Compound	Space group	Case	Theory	Result
Mg2Cd3S4Se	No. 160	-1.5% biaxial strain in the (10-10) plane	r2SCAN	energy relative to the unstrained cell 2.862 meV/atom; mean in-plane stress, positive in tension -1.222 GPa
titanium tungsten carbide Ti5WC3	No. 156	-	r2SCAN	density 6.536 g/cm³; mean distance to the nearest neighbour 2.112 Å; lattice constant a 3.033 Å; lattice constant c 14.65 Å; mean distance from the Ti site to its 3 nearest neighbours 2.111 Å